First-principles data

With r2SCAN+rVV10//rev-vdW-DF2, we obtain for SiF₂ on Si-precovered (17.6 nm⁻²), Si-terminated C54-TiSi₂(111) (1.36 nm² of surface per periodic cell) (remark: the same calculation in rev-vdW-DF2 missed its lab check on clean surfaces; the surface itself rearranges; the layer rearranges into a lower form than its reference; the layer has a lower arrangement that the search missed; the search may have missed a lower arrangement of the layer) an adsorption energy (negative if bound) of -2.85 eV and a change in adsorption energy from the clean surface (positive if weaker) of -0.85 eV.
With PBEsol ΔSCF on r2SCAN+rVV10 geometries, we obtain for an F atom (bonded to Hf of the surface; F-surface Hf 2.03 Å) of reacted NF3 (split into NO (with O from the slab, with no bond to the surface) and 3 × F (on Hf)) on clean monoclinic HfO₂(1̄11) surface (adsorbed at an areal density of 0.76/nm²) (remark: its lab check passed, but had no case like this; other products may be lower) a core-level F 1s binding energy (from the vacuum level of the adsorbate-free surface, calibrated to one measured line) of 689.24 eV.
With rev-vdW-DF2, we obtain for CH₃C(CH₃)N(ads) on NiAl(110) with Al/Ni termination a shortest bond from adsorbate C to surface Ni of 2.31 Å, a shortest bond from adsorbate N to surface Al of 1.95 Å, a shortest bond from adsorbate N to surface Ni of 2.00 Å, a C-C bond length within the adsorbate of 1.51 Å and a C-N bond length within the adsorbate of 1.34 Å.
With DFT-r2SCAN, we obtain for Ti at the coincidence interface of Mo(110) with Ru(0001) (substituting for Mo 1.2 Å from the interface plane, one solute atom per 1.05 nm², matched at 15:16 surface cells, rotated by 24.7°, Ru strained by 3% and 0.9%) (remark: not checked against measurements; an idealized interface, with no sites tried inside the Ru) a segregation energy from a substitutional site in bulk Mo (negative if bound) of -0.10 eV.
Calculations on gaseous MoF(OH)⁻ (sextet, anion of: fluoro(hydroxo)molybdenum) with PBE0-D3(BJ)//ωB97X-D3(BJ) (remark: the doublet is spin-contaminated, so the true gap may differ much; a ground state's spin is unsure) yield an electronic energy of the doublet relative to the sextet of 0.71 eV.
Calculations on interstitial C paired with interstitial N in Cu (Fm3̄m) (supercell of 108 sites, d(C–N) = 2.81 Å, 2 host neighbors in common, CN(C–Cu) = 6, CN(N–Cu) = 6) with PBEsol on rescaled r2SCAN geometries (remark: not checked against measurements) yield a binding energy (positive if they attract) of -0.344 eV.
With DD-RSH-CAM, we obtain for a Sb substitutional on Al (SbAl) in CuAu-I GaAlAs₂ (ordered alloy) a transition level above valence band (+2/+1) of 0.99 eV, a transition level below conduction band (+2/+1) of 1.04 eV, a transition level above valence band (+1/0) of 1.36 eV and a transition level below conduction band (+1/0) of 0.67 eV.
Calculations on the bound vacancy–fluorine pair in Mo (Im3̄m) with RPBE on rescaled r2SCAN geometries (remark: not checked against measurements) yield a log10 of the vacancies per host atom needed to trap half of the F (100 °C) of -46.0, a log10 of the vacancies per host atom needed to trap half of the F (400 °C) of -25.9 and a log10 of the vacancies per host atom needed to trap half of the F (800 °C) of -16.6.